Simulation summary

crystal & symmetry & case & theory & result \\
\hline
B1 ScAs & - & +2.4% (001) biaxial strain & DFT (PBEsol) & ρ × λ parallel to the c axis 37.92 10⁻¹⁶ Ω m²; E$_{strain}$ 15.41 meV/atom; avg. in-plane stress (+ = tension) 4.903 GPa \\
Al1 As1 N1 Sb1 & R3m & at the lattice parameters of InAlNSb & DFT (PBEsol) & ρ × λ parallel to the c axis 13.34 10⁻¹⁶ Ω m² \\
rock-salt HfC & Fm-3m & -1.5% uniaxial strain along [001] & DFT (PBE) & ρ × λ parallel to the c axis 27.64 10⁻¹⁶ Ω m²; E$_{strain}$ 4.346 meV/atom; longitudinal stress in uniaxial tension (+) or compression (−) -7.596 GPa \\
C2 Hf1 Zr1 & P4/mmm & - & DFT (PBEsol) & ρ × λ parallel to the c axis 29.32 10⁻¹⁶ Ω m² \\
C1 N2 Nb1 Ti2 & I4/mmm & at the lattice parameters of Ti$_{2}$HfCN$_{2}$ & DFT (PBEsol) & ρ × λ parallel to the c axis 16.15 10⁻¹⁶ Ω m² \\
ζ′-Au$_{5}$Sn & - & uniaxial [0001] strain of +1.6% & DFT (PBEsol) & ρ × λ parallel to the c axis 20.45 10⁻¹⁶ Ω m²; longitudinal stress in uniaxial tension (+) or compression (−) 1.911 GPa \\
La1 Li1 Si3 & I4mm & at the lattice parameters of LaRhSi$_{3}$ & r2SCAN meta-GGA & ρ × λ parallel to the c axis 58.63 10⁻¹⁶ Ω m² \\
C3 Si2 Ta1 & P3m1 & - & r2SCAN meta-GGA & ρ × λ parallel to the c axis 16.36 10⁻¹⁶ Ω m² \\
Si2 Ta1 V1 & P$\bar{6}$m2 & - & r2SCAN meta-GGA & ρ × λ parallel to the c axis 11.31 10⁻¹⁶ Ω m² \\
AlB2-type HfB2 & P6/mmm & - & DFT (PBEsol) & ρ × λ parallel to the c axis 23.92 10⁻¹⁶ Ω m² \\
Ga3 Pt2 & P$\bar{3}$m1 & -0.75% (0001) biaxial strain & DFT (PBEsol) & ρ × λ parallel to the c axis 27.73 10⁻¹⁶ Ω m²; E$_{strain}$ 0.891 meV/atom; avg. in-plane stress (+ = tension) -1.155 GPa \\
ZrV2C3 & I4/mmm & on the lattice of ZrTa2C3 & r2SCAN meta-GGA & ρ × λ parallel to the c axis 11.32 10⁻¹⁶ Ω m² \\
Al2 Ru3 Ti1 & P$\bar{3}$m1 & - & r2SCAN meta-GGA & ρ × λ parallel to the c axis 12.21 10⁻¹⁶ Ω m² \\
CaSn2Sb2 & P-3m1 & on the lattice of CaZn2Sb2 & DFT (PBEsol) & ρ × λ parallel to the c axis 12.79 10⁻¹⁶ Ω m² \\
C1 N2 Nb2 V1 & I4/mmm & at the lattice parameters of ZrNb$_{2}$CN$_{2}$ & r2SCAN meta-GGA & ρ × λ parallel to the c axis 84.13 10⁻¹⁶ Ω m² \\
Ru2GeSi & P4/mmm & - & DFT (PBEsol) & ρ × λ parallel to the c axis 17.89 10⁻¹⁶ Ω m²; average v$_{F}$ 8.951 10⁵ m/s \\